DFT results

crystal  symmetry  system  theory  remark  result
Al5P4As  Imm2  external pressure of 4 GPa  DD-r2SCANH  -  calculated lowest direct bandgap 2.260 eV
SrZrSi2O7  C2  -  SevenNet-l3i5 (machine-learned potential)  without LO-TO splitting  highest optical phonon frequency at Γ 941 1/cm
In4Sn  C2/m  +0.75% biaxial strain in the (001) plane  DFT (PBEsol)  -  atomic volume 26 Å3/atom
Ca2MgS3  P-3m1  -  PET-OMAD-S (machine-learned potential)  -  atomic volume 21 Å3/atom
Ti3Cu2  I4/mmm  -  DFT (PBEsol)  -  ΔH_f -0.1 eV atom⁻¹
SrCaCu2  Amm2  -  r2SCAN meta-GGA  -  ΔH_f -0.1 eV atom⁻¹
Al2PNbO8  Cmmm  -  DFT (PBEsol)  -  ΔH_f -2.6 eV atom⁻¹
TiIrRhIn  I-4m2  biaxial ε_∥ = +0.5%, (001) plane  HSE06 hybrid DFT  -  atomic volume 16 Å3/atom
NbNi2  Fd-3m  -  PET-OMat-S (machine-learned potential)  -  lowest optical phonon frequency at Γ (imaginary shown as negative) 90.31 1/cm
CsYCdBr6  P312  -  PBE0-1/3  -  atomic volume 41 Å3/atom
In4GaAs3Sb2  R3m  -  optB88-vdW  -  lowest optical phonon frequency at Γ (imaginary shown as negative) 16.95 1/cm
KCaBN2  I-4m2  -  PET-OMAD-S (machine-learned potential)  -  lowest optical phonon frequency at Γ (imaginary shown as negative) 107.4 1/cm
KClF2  P63/mmc  -  DFT (PBEsol)  -  electron effective mass 1.27 m0
W2AlGaS8  Cm  -  HSE12s  -  calculated band gap 0.5 eV
Hf2PtS5Se  P3m1  -  DD-RSH-CAM  -  calculated band gap 1.3 eV
Sr4AsBiO  I4mm  -  optPBE-vdW  doubtful  direction-averaged hole mass m_h (harmonic mean) 0.270 m0